cubic perovskite NiKF3 in Pm-3m by PBE => largest spin moment on one atom 1.568 μB; vs lab value: ordered moment 1.9 μB (perovskite, for Ni, neutron diffraction)
modified-fluorite RuO2, neutral point defect V_O, 24-atom simulation cell by r2SCAN => density of states within about 0.4 eV of the Fermi level 0.558 states/eV per atom